DFT results

With r2SCAN+rVV10, we obtain for AuNCO (Pm) a formation energy of 0.5 eV per atom.